compound & case & theory & remark & result \\
\hline
HF$_2$⁻-mediated W–O bond scission in the WO$_3$ model cluster WO$_2$(OH)-OWO$_2$OH in water & 1 explicit waters added, 1 mol/L etchant, incoming group attaches to the metal first & ωB97M-V/SMD//B3LYP-D4 & this method missed its lab check; the metal has fewer neighbors than in many solids, so may react far more easily than its film; the metal may hold too few waters; with so few waters the barrier may be far off; ωB97M-V's barriers on metals are below measured ones; forms with a further bridge, which can be much lower, were left out & Δ‡G at 25 °C (greatest increase from the reactants or any preceding local minimum) 38.4 kJ mol⁻¹; base-10 logarithm of the per-bond Eyring rate in s⁻¹ at 25 °C and an etchant concentration of 1 mol L⁻¹ 6.1 \\
single interstitial Li atom in a-Ta$_{50}$N$_{32}$O$_{18}$ & relaxed from the largest voids, site-averaged & r2SCAN & not checked against measurements; a learned potential made the glass; the glass settled further at some sites & E$_{sol}$ (ref. bulk Li) -1.37 eV \\